{"formula": "α-Al2O3", "case": "Ca_{Al}-Cl_{O} complex, charge +1, spin 1/2, about C1 symmetry, nucleus: Ca with 7 O at 2.09 to 2.86 Å and 1 Cl at 2.51 Å, part of the defect, 4.0 Å from the atom with the most spin", "xc": "DD-PBE0 on HSE06 geometries", "remark": "the isotropic part lacks core polarization", "isotropic hyperfine coupling constant a_iso of ⁴³Ca [MHz]": -13.3, "anisotropic ⁴³Ca hyperfine constant b (A∥ = a + 2b) [MHz]": -3.59}